{"compound": "orthorhombic Zn₅Se₂S₂Te", "space_group": "Imm2, no. 44", "method": "DFT-LDA", "remark": "doubtful: it includes the strain energy of another functional's geometry", "excess enthalpy over a mechanical mixture of Imm2 Zn₅Se₄Te and Imm2 Zn₅S₄Te [meV/atom]": 4.098}